Calculated properties

Q: What does HISS give for C on Ga's site with added H near the interface of Si3N4 on the polar faces of GaN (3.7 Å deep in GaN, interface 1, Ga-face (0001) GaN/Si3N4) (remark: one site in one model; the passivant doesn't stay bonded at the defect; the same calculation in HSE06 missed its lab check)?
A: The transition level above valence band of GaN (+2/0) is 2.37 eV.

Task: estimate the TASK result for a Ga dangling bond (backed by three N) with added SH near the interface of HfO2 on GaN(0001) (0.7 Å deep in GaN, interface 1, Ga-face (0001) GaN/HfO2) (remark: one site in one model; a lower structure may be missing; the passivant also bonds to other atoms; its depth differs with its charge; the same calculation in HSE06 missed its lab check).
Answer: transition level above valence band of GaN (+2/0) 0.30 eV

Q: What does TASK give for carbon on the nitrogen site near the Al2O3/GaN(0001) interface (1.5 Å deep in GaN, interface 1, Ga-face (0001) GaN/Al2O3) (remark: one site in one model; a metastable level in HSE06; includes a wider rearrangement of the stack; its depth differs with its charge; the same calculation in HSE06 missed its lab check)?
A: The transition level above valence band of GaN (+3/+2) is 0.42 eV.

Task: estimate the TASK result for oxygen vacancy near the interface of (0001)-oriented GaN with Al2SiO5 (3.7 Å deep in amorphous Al2SiO5, from the N-face GaN(000-1) interface (no. 2), at a site with bonds to 1 Al and 1 Si) (remark: one site in one model; one charge is only metastable; includes a wider rearrangement of the stack; not converged with the cell's size; a lower structure may be missing; the same calculation in HSE06 missed its lab check).
Answer: transition level above valence band of GaN (+2/+1) 3.43 eV

Q: What does r2SCAN give for a V_O–N pair near the SiO2/GaN heterointerface on the polar faces (0.7 Å from the Ga-face GaN (0001) interface (interface 1) into the amorphous SiO2) (remark: one site in one model; the same calculation in HSE06 missed its lab check)?
A: The transition level above valence band of GaN (+1/0) is 0.10 eV and the transition level above valence band of GaN (0/-1) is 1.42 eV.

Task: estimate the HSE06 result for an N-vacancy defect near the interface of pseudomorphically strained Al0.5Ga0.5N on GaN(0001) (0.9 Å into GaN from interface 2, N-face GaN (000-1) / Al0.5Ga0.5N, mixed 1 Al, 3 Ga coordination) (remark: one site in one model; a metastable level; this method missed its lab check).
Answer: transition level above valence band of GaN (+3/+2) 0.64 eV, transition level below conduction band of GaN (+3/+2) 2.57 eV, transition level above valence band of Al0.5Ga0.5N (+3/+2) 0.97 eV, transition level below conduction band of Al0.5Ga0.5N (+3/+2) 3.18 eV, transition level above valence band of GaN (+2/+1) 0.44 eV and transition level below conduction band of GaN (+2/+1) 2.77 eV

Q: What does r2SCAN give for Ga vacancy near the pseudomorphic Al0.25Ga0.75N/GaN(0001) interface (4.2 Å into GaN from interface 2, N-face GaN (000-1) / Al0.25Ga0.75N, 4-fold N coordination) (remark: one site in one model; one charge is only metastable; the defect moves or rebonds away from this site; includes a wider rearrangement of the stack; the same calculation in HSE06 missed its lab check)?
A: The transition level above valence band of GaN (+4/+3) is -0.41 eV.